MgBeGe2P4 (I-4), in the MgBeSi2P4 lattice
functional: PBEsol
second-order elastic constant C33: 133.9 GPa
second-order elastic constant C44: 55.52 GPa
Poisson's ratio (Voigt–Reuss–Hill average): 0.308
longitudinal sound speed in the polycrystalline material: 6.703 km/s
polycrystalline shear wave velocity: 3.531 km/s
Debye temperature from elastic wave velocities: 443.8 K

TiNi2Pt (P4/mmm), under biaxial strain of -1.5% in the (001) plane
functional: r2SCAN
average volume per atom: 12.5 Å³ per atom

Rh2Ni (C2/m)
functional: r2SCAN
electronic DOS in a window of about ±0.2 eV centered on the Fermi energy: 1.187 states/eV per atom
spin polarization near the Fermi level: -10.70 %
largest on-site spin moment: 0.882 Bohr magnetons

AlO (Imm2)
functional: mBJ
remark: doubtful
electron band mass: 0.82 m_e

Cs2SnPbSe6 (P1), under biaxial strain of +1% in the (001) plane
functional: r2SCAN
cell length a: 7.354 Å
unit cell dimension b: 7.627 Å
unit-cell parameter c: 8.134 Å
D_calc: 4.766 g/cm^3
mean nearest-neighbour (NN) spacing: 2.776 Å
distance from selenium to the closest atom in its first coordination shell: 2.388 Å

wolframite-type MnMoO4, under biaxial strain of -0.75% in the (001) plane
functional: PBEsol+U
largest on-site spin moment: 4.468 Bohr magnetons

chalcostibite CuSbS2 (Pnma), at 4.5 GPa
functional: r²SCANh
calculated electronic band gap: 1.69 eV
measured: CuSbS2 (Pnma): band gap 1.5 eV (direct, p-type)

EuMg5 (P6/mmm)
functional: HSE06
calculated electronic band gap: 0.00 eV